We ran PET-OMAD-S (machine-learned potential) on CuInSSe in Cc and found that its formation energy is -0.45 eV/atom.